Simulation summary

optB88-vdW//r2SCAN+rVV10 gives the reaction O-H* + SiMe3(NMe2) → O-SiMe3* + HNMe2 (SiMe3(NMe2) = (dimethylamino)trimethylsilane) on amorphous SiO₂ dried to 1.4 free OH per nm², with strained Si atoms exposed (1.45 nm² periodic slab model) (remark: not checked against measurements; one patch of a glass that a learned potential made; the slab has a lower form) an adsorbed-product state energy with respect to the isolated reactants of -1.71 eV, an E(separated products) − E(separated reactants) of -1.10 eV and a desorption energy E_des of the gas-phase product of 0.61 eV.